Simulation summary

* MgCu2(100)/NaF(100): r²SCAN+rVV10 (remark: this method failed a lab check: work of separation) W_sep 0.550 J/m²
* PtSe2(0001)/AlGaN2(110) [wurtzite (10-10)]: r²SCAN+rVV10 (remark: this method failed a lab check: work of separation) W_sep 0.560 J/m²
* NaBr(100)/orthorhombic BaTiO3(100), coincidence cell 3: r²SCAN+rVV10 W_sep 0.389 J/m², d_min (film–substrate) 2.52 angstrom, interface dipole barrier 0.163 eV
* NaI(100)/Ca4Bi2O(001): r²SCAN+rVV10 W_sep 0.646 J/m², d_min (film–substrate) 3.15 angstrom, interface dipole barrier -0.373 eV